Simulation summary

FeMnPt3Ni (space group P4mm), at 2 GPa by PBEsol+DMFT (remark: not the ground state) → largest lasting moment of a d shell in the paramagnet 3.877 μB, largest instantaneous moment of a d shell 3.991 μB
Fe2Pt (space group P-3m1), at 20 GPa by PBEsol+DMFT → largest lasting moment of a d shell in the paramagnet 2.342 μB, largest instantaneous moment of a d shell 2.622 μB